Calculated properties

When a zinc dopant on an indium site (3-fold site) in GaInO₃ (space group R3, No. 146) (12.5% Zn doping) is calculated with DFT-PBEsol (remark: doubtful), the cell spin magnetic moment is 1 Bohr magnetons.
Measurements on GaN (P63mc) find a band gap of 3.4 eV (bulk). We ran GW (G₀W₀@PBE) on rock-salt GaN and found that its theoretical VBM–CBM gap is 1.55 eV.
We ran DFT-PBE on TiNbN₂ (space group I4₁/amd, No. 141) and found that its a-axis lattice constant is 4.341 angstrom, its c-axis lattice parameter is 8.678 angstrom, its D_calc is 6.856 g/cm3, its average distance from each atom to its closest neighbor is 2.138 angstrom and its min. internuclear distance is 2.127 angstrom.
When the (010) surface plane of ZrSiN₂F₂ (space group Fdd2, No. 43) (9.8 Å thick film) is calculated with DFT-PBEsol, the CBM depth below vacuum is 3.32 eV.